| Formula | Symmetry | System | Functional | Remark | Result |
|---|---|---|---|---|---|
| Au$_{2}$Cu$_{3}$InSn$_{6}$ | R-3 | V$_{Cu}^{0}$ defect (next to 1 Au, 1 In and 6 Sn), 24-site supercell | optB86b-vdW | - | N(E) within ~0.4 eV of E$_{F}$ 0.403 states/eV per atom |
| La$_{2}$MnGaO$_{6}$ | R-3 | - | PBEsol | - | E$_{form}$ -2.70 eV per atom |
| CaF$_{2}$ (calcium fluoride) | P-62m | V$_{Ca}^{0}$ defect (site 1 of 2), 27-site supercell | r2SCAN | - | net spin magnetic moment per cell 2 Bohr magnetons; largest on-site spin moment 0.287 Bohr magnetons |
| BaSr$_{3}$Pd | I4mm | (100) facet, film thickness 12.1 Å | r2SCAN | - | WF 2.48 eV |
| MnCu3Te4 | P-43m | neutral Mn-on-Te antisite, 32-atom cell, from the pure elements | PBEsol | - | defect formation energy 2.60 eV |
| ZrPdSb | Pnma | (001) facet, film thickness 15.8 Å | mBEEF | doubtful: it includes the strain energy of another functional's geometry | surface energy σ 1.49 J m⁻² |
| ordered Sc$_{2}$CS$_{0.5}$Te$_{0.25}$Se$_{0.25}$ | Imm2 | - | r2SCAN | - | average nearest-neighbor distance around Te (CN = 6) 2.874 Å |
| Sc$_{6}$Ru$_{5}$Sn | Immm | - | PBEsol | without LO-TO splitting | highest optical phonon frequency at Γ 303 cm^-1 |
| Mg$_{4}$PbP$_{2}$As$_{2}$ | P4/mmm | Si$_{As}$ defect (4-fold site), sublattice concentration 1/8 | r2SCAN | - | N(E) within ~0.4 eV of E$_{F}$ 0.429 states/eV per atom |
| NaCl-type tin(II) selenide | - | Ti$_{Sn}$ defect, sublattice concentration 1/16 | MACE-MPA-0 (machine-learned potential) | - | ΔE$_{sub}$ -0.84 eV |
| Sc$_{3}$ZnN | R-3c | (10-10) facet, film thickness 3.5 Å | r2SCAN | - | avg. NN distance r$_{NN}$ 2.170 Å; film thickness t from the outermost nuclear positions 2.950 Å; minimum nearest-neighbour distance 1.997 Å |
| BaZnPb | P63/mmc | Cd substituting for Zn, 1 in 8 | WC | doubtful: it includes the strain energy of another functional's geometry | ΔE$_{sub}$ -0.11 eV |